Calculated properties

| crystal | space group | case | functional | work function φ [eV] |
|---|---|---|---|---|
| Ba3Ir4Ge16 | I4/mmm | (001) surface | r2SCAN+rVV10 | 2.3 |
| Ru2TaO6 | P42/mnm | (100) surface | r2SCAN | 5.9 |
| Zr2Co3Ga | P63/mmc, hexagonal | (11-22) facet, no spin | PBEsol | 4.1 |
| ZrNi3P3 | I4/mmm, tetragonal | (105) facet, no spin | r2SCAN | 4.8 |
| Ti2CuAuSi2 | Pmc21, orthorhombic | (010) facet | r2SCAN | 4.3 |
| ThGe | P63/mmc, hexagonal | (0001) facet | r2SCAN | 4.6 |
| Ta3Hg2C2 | R-3m | (0001) surface | r2SCAN | 4.5 |
| YNi3P3 | I4/mmm, tetragonal | (109) facet, no spin | r2SCAN | 4.2 |
| Cu2NiAl | P4/mmm | (110) surface, no spin | r2SCAN | 4.6 |
| BaAlC | R-3m, rhombohedral | (01-18) facet | r2SCAN+rVV10 | 2.5 |
| W4BeB4 | Cmcm, orthorhombic | (151) facet | r2SCAN | 4.8 |
| ScHfN2 | P63/mmc, hexagonal | (10-10) facet | r2SCAN | 3.4 |
| ScNi4Ge2 | P42/mnm, tetragonal | (301) facet, no spin | r2SCAN | 4.4 |
| V2Mn3As3 | P63/mcm, hexagonal | (11-22) facet | r2SCAN+rVV10 | 4.4 |
| η-MgZn2 | - | (10-10) facet | r2SCAN | 4.0 |
| Ta6Ga2Ge9As | C2, monoclinic | (10-1) facet | r2SCAN | 4.3 |
| V4Mo3Tc | I4/mmm | (116) surface | r2SCAN | 4.3 |
| Zr5Pd5Cu2Au8 | P2/c | (20-1) surface | r2SCAN | 4.4 |
| LaRhSi3 | I4mm | (110) surface | r2SCAN | 4.0 |
| Pd2AlO6 | Pbcn, orthorhombic | (100) facet | r2SCAN | 6.8 |
| LiIrPt3Zn3 | R-3m, rhombohedral | (01-12) facet | r2SCAN | 4.7 |
| Ba2RuTaO6 | Fm-3m, cubic | (111) facet | r2SCAN | 3.3 |
| PdAlTe2 | R-3m, rhombohedral | (0001) facet | r2SCAN+rVV10 | 5.0 |
| W4Mo | I4/mmm, tetragonal | (107) facet | r2SCAN | 4.4 |
| YPb2Sn | Cmcm, orthorhombic | (010) facet | r2SCAN | 4.0 |
| perovskite-type YRh3B | Pm-3m | (310) surface | PBEsol | 4.2 |
| Ta3Ni4Be2Si2 | Immm, orthorhombic | (015) facet, no spin | r2SCAN | 4.5 |
| HfTa2C3 | Immm, orthorhombic | (103) facet | r2SCAN | 3.3 |
| Co2MoAl | Fm-3m | (111) surface | r2SCAN | 4.5 |
| BaLaPd4Ge2Si2 | P4/mmm, tetragonal | (001) facet | r2SCAN | 1.6 |
| Y3HfN4 | R-3m, rhombohedral | (01-15) facet | r2SCAN | 2.3 |
| Pd4AgHg3 | P4/mmm, tetragonal | (112) facet | r2SCAN | 4.6 |